Simulation summary

YCuC2 (Amm2) by HISS => mean density of states in a window of roughly ±0.2 eV centred on E_F 0.154 states/eV per atom, ⟨v_F⟩ 7.201 10⁵ m/s